First-principles data

Calculations on the (021) surface plane of PaSi (Cmcm, no. 63) with r²SCAN yield a work function of 3.97 eV.